Computed values

Within HSE06 (relaxed in HSE06), fluorine substituting for oxygen in amorphous indium gallium zinc oxide (In:Ga:Zn = 1:1:4) (fourfold O site in the pristine host, with Ga at 1.84 Å, Zn at 1.99 and 2.25 Å, and In at 2.18 Å) (remark: a learned potential made the glass; not checked against measurements; one site in one model; in a larger cell the conduction band may take its electrons) is found to have a (+/-) charge transition level below the CBM of -0.29 eV.